Within HSE06-D3(BJ)//r2SCAN+rVV10, SiH3Cl adsorbed on amorphous Si3N4, surface groups: 4.3 NH2/nm² + 4.3 NH/nm² (supercell area of 1.16 nm²) (remark: not checked against measurements; one patch of a glass that a learned potential made; the slab has a lower form) is found to have a molecular adsorption energy (negative if bound) of -1.04 eV.

the gas-phase dissociative ionization e⁻ + GeHI2 → GeI2 + H⁺ + 2 e⁻ was studied in CCSD(T)//ωB97X-D3(BJ) (remark: not checked against measurements), where its reaction threshold energy from thermochemistry at 0 K equals 15.11 eV.

Within PBEsol on rescaled r2SCAN geometries, a suspended (100)-oriented film, 2.9 nm in thickness, of tetragonal Al2Cu in I4/mcm (29-layer slab, Al-terminated on both sides, outermost Al–Al interlayer spacing 1.09 Å before relaxation, transport along [010] at 300 K) (remark: not checked against measurements) is found to have a Sharvin conductance per width GSh/W at a Fermi-level offset of -0.2 eV of 28.2 G₀/nm, a Sharvin conductance per width GSh/W at a Fermi-level offset of -0.1 eV of 28.9 G₀/nm, a Sharvin conductance per width GSh/W at a Fermi-level offset of +0.1 eV of 27.5 G₀/nm and a Sharvin conductance per width GSh/W at a Fermi-level offset of +0.2 eV of 28.5 G₀/nm.

Within transition-state theory on ωB97M-V//r2SCAN+rVV10, H2 adsorbed on methylated amorphous SiO2 (a model of SiOCH), with 2.8 Si-CH3 and 1.4 OH per nm², carrying the product of C-H* + RuO4 → C-(RuO4·H)* (1.45 nm² surface unit cell, gas-phase pressure of 10 Pa) (remark: not checked against measurements; one patch of a glass that a learned potential made; the slab may have a lower form) is found to have a log10 of the equilibrium fractional coverage of the molecular (non-dissociated) precursor state at 250 °C, ignoring its reactions of -8.1.

the reaction Mo(CH2CHCHCH2)3* → Mo(CH2CHCHCH2)2* + CH2CHCHCH2* on Mo(110) was studied in RPBE//rev-vdW-DF2 (remark: this method puts whole depositions too far uphill), where its ΔE of reaction with adsorbates at infinite separation equals -1.03 eV.

a single F-for-O substitution in an amorphous oxide with cation composition In:Ga:Zn = 5:1:6 (Fermi level at Ec, μ referenced to ½E[F2] and ½E[O2]) was studied in r2SCAN (remark: a learned potential made the glass; not checked against measurements; some sites trap no further electrons; some of its traps are shallow in r2SCAN, and may ionise in a larger cell), where its σ of the defect formation energy E^f over all sampled sites for q = -1 equals 0.61 eV.

A defect pair of a Li interstitial defect and a substitutional Al impurity in diamond cubic Si in Fd-3m (charge 0, atom: Si with 3 Si at 2.34 Å and 1 Al at 2.37 Å, 2.4 Å from the defect) was studied in PBEsol ΔSCF on r2SCAN geometries (remark: such values missed their lab check; one k-point can split like atoms by about 0.3 eV; the frozen core may make Si's shifts 10 to 20% too large), where its binding-energy shift of the Si 2p photoemission peak from its position in the defect-free material equals -0.47 eV.

Within r2SCAN+rVV10, SnCl4 adsorbed on a free monolayer of MoS2 (coverage 0.72 per nm², intact) is found to have a minimum non-bonding separation of adsorbate Cl from surface S of 3.58 angstrom and a largest Sn-Cl bond length change, adsorbed minus free molecule of 0.002 angstrom.

Within B3LYP-D4/C-PCM, the first transition state in the aqueous cleavage of the In-O bond of [In(OH)3-OSi(OH)3]⁻ (a cluster model of a silicate of In) by H2O2 (keeping its O-O bond) (3 further explicit waters, etchant at 1 mol/L, a path on which the metal first binds the new group; at this point: In-O forms) is found to have an internuclear distance of the scissile In–O bond to the leaving group of 2.093 angstrom, a magnitude of the imaginary vibrational frequency of 64 1/cm, a forming In–O bond distance of 3.052 angstrom and an entering group–reaction centre–leaving group angle of 69 degrees.

Within r2SCAN, polar orthorhombic (Pca21) Hf0.5Zr0.5O2 with Si on 6.25% of the cation sites ((111) film at 0% biaxial strain, one quasi-random Hf15Zr15Si2O64 cell, uniform polarization reversal with oxygen crossing the cation planes, through Pbcm) (remark: the same calculation in r2SCAN+rVV10 missed its lab check; real films switch at far lower fields) is found to have an ideal coercive field from the steepest point of the switching energy profile, forward of 19.4 MV/cm and a homogeneous-switching coercive field from the path's steepest slope, backward of 19.8 MV/cm.

The initial uptake of (benzene)(1,3-cyclohexadiene)ruthenium with no inhibitor on bare Co(0001) versus amorphous SiO2 with 4.1 OH per nm² (precursor at 10 Pa) was studied in transition-state theory on r2SCAN+rVV10 (no better than guessing on published processes) (remark: this method missed its lab check on sticking probabilities; first steps on ideal surfaces, not a film's selectivity; one patch of a glass that a learned potential made; the limits are for a further step that takes 1 s or no time; the slab has a lower form; this approach missed its lab check on selectivity; uptake on Co(0001) may be too high; uptake on SiO2 may be too low), where its lower limit of log_10[R_uptake(Co(0001))/R_uptake(SiO2)] at 150 °C equals 1.6, its lower limit of log_10[R_uptake(Co(0001))/R_uptake(SiO2)] at 250 °C equals 2.3, its lower limit of log_10[R_uptake(Co(0001))/R_uptake(SiO2)] at 350 °C equals 2.8, its maximum log10 ratio of uptake rates, Co(0001) over SiO2, at 150 °C (upper bound) equals 4.2, its maximum log10 ratio of uptake rates, Co(0001) over SiO2, at 250 °C (upper bound) equals 7.1 and its maximum log10 ratio of uptake rates, Co(0001) over SiO2, at 350 °C (upper bound) equals 9.0.

Within scalar-relativistic CCSD(T), an isolated pair of neutral Be and Ir atoms (lowest electronic state found, relative to the separate atoms) (remark: not checked against measurements; lacks spin-orbit coupling, which matters here) is found to have an interaction potential at an internuclear distance of 0.7 Å of 159.7 eV, an interaction potential at an internuclear distance of 0.8 Å of 94.82 eV, an interaction potential at an internuclear distance of 0.9 Å of 56.85 eV, an interaction potential at an internuclear distance of 1 Å of 34.35 eV, an interaction potential at an internuclear distance of 1.1 Å of 20.85 eV and an interaction potential at an internuclear distance of 1.2 Å of 12.55 eV.